InGaZnO<sub>4</sub> in the amorphous phase, O atom (bonded to 3 In; 3.22 Å from the defect) at interstitial H (charge -1; as H on metal; nearest metals In at 1.8 Å, Zn at 2.0 Å, In at 2.2 Å, In at 2.7 Å and Zn at 2.8 Å) by LAK on r²SCAN geometries (remark: such values missed their lab check; a learned potential made the glass; usually not the lowest form at this charge) => C_Q (e²qQ/h) of ¹⁷O 5.21 MHz
the aqueous cleavage of the Si-H bond of SiH(GeH3)2-H (a cluster model of SiGe) by HF2⁻, 3 further explicit waters, etchant at 1 mol/L, associative path by PBE0-D3(BJ)/SMD//B3LYP-D4 (remark: this method missed its lab check; the change with temperature is unreliable) => log10 of the per-bond transition state theory rate in s⁻¹ at 80 °C in 1 M etchant -0.3